r²SCAN+rVV10 with HSE06 band edges predicts that a NaYS2(10-14)/CaF2(110) stack, coincidence cell 2 has a valence band offset (NaYS2 relative to CaF2) of 4.30 eV and a conduction band offset (NaYS2 relative to CaF2) of -2.01 eV.

r²SCAN with HSE06 band edges predicts that In on In2AsP(110) (remark: this method failed a lab check: a barrier's change between two contacts on one III–V crystal; this method failed a lab check: a barrier's change between two nitrides or other such compounds on Si or Ge) has an n-type barrier height of 0.103 eV and a p-type barrier height of 0.648 eV.

r²SCAN+rVV10 with HSE06 band edges predicts that a Nb2O5(100)/BeO(0001)B stack, coincidence cell 3 has a valence band offset (Nb2O5 relative to BeO) of 0.567 eV and a conduction band offset (Nb2O5 relative to BeO) of -4.92 eV.

r²SCAN+rVV10 predicts that a MoSeTe/PtTeSe van der Waals heterostructure has an interlayer binding energy of 16.6 meV Å⁻², a vdW gap width of 3.62 Å and a dipole-induced potential step at the interface of -0.309 eV.